Crystal & Symmetry & System & Functional & Remark & Highest zone-center phonon frequency [cm⁻¹] \\
\hline
hexagonal Na3Bi & P63/mmc & - & optB88-vdW & without LO-TO splitting & 183 \\
C3Si & P-4m2 & +2% biaxial strain in the (001) plane, other dimensions held & PBEsol & without LO-TO splitting & 1020 \\
YbSi & Cmcm & +1.6% uniaxial strain along [100], other dimensions held & r2SCAN & without LO-TO splitting & 389 \\
BaMoP2O8 & P-3m1 & - & PET-OMat-S (machine-learned potential) & without LO-TO splitting & 1134 \\